monoclinic Rb₆AuI₃Cl₂ in C2/m, no. 12; r2SCAN+rVV10; theoretical least direct gap: 3.80 eV; theoretical band gap with spin-orbit coupling: 3.63 eV
Ca2Eu2BiAsO in I4mm; DFT-HSE06; theoretical least direct gap: 0.65 eV
BaZn2P2 in P-3m1; DFT-HSE06; theoretical least direct gap: 1.61 eV; theoretical band gap with spin-orbit coupling: 1.19 eV
rhombohedral Cs₂LiYBr₆ in R-3m, no. 166; r2SCAN+rVV10; theoretical least direct gap: 4.54 eV; vs experiment: Cs2LiYBr6 (Fm-3m): band gap 5.7 eV
tetragonal RbLiU₂S₅ in I4/mcm, no. 140; DFT-HSE06; theoretical least direct gap: 1.88 eV
monoclinic KAuI₄ in P2₁/c, no. 14; DFT-HSE06; theoretical least direct gap: 0.94 eV; theoretical band gap with spin-orbit coupling: 0.81 eV; theoretical least direct gap with spin-orbit coupling: 0.81 eV
Na4Au2BiSb in Amm2; r2SCAN+rVV10; theoretical least direct gap: 0.56 eV; theoretical band gap with spin-orbit coupling: 0.29 eV
Ni2HfGeO6 in R3; DFT-HSE06; theoretical least direct gap: 5.13 eV; theoretical band gap with spin-orbit coupling: 5.05 eV
Am2Ge2O7 in Fd-3m; DFT-HSE06; theoretical least direct gap: 2.07 eV
tetragonal NaCdPS₄ in I-4, no. 82; DFT-HSE06; theoretical least direct gap: 4.36 eV; theoretical band gap with spin-orbit coupling: 4.01 eV
IrTe6Br3 in R-3c; DFT-HSE06; theoretical least direct gap: 1.81 eV; theoretical band gap with spin-orbit coupling: 1.31 eV; theoretical least direct gap with spin-orbit coupling: 1.60 eV
BaAuScSe3 in Cmcm; DFT-HSE06; theoretical least direct gap: 1.77 eV; theoretical band gap with spin-orbit coupling: 1.54 eV; theoretical least direct gap with spin-orbit coupling: 1.74 eV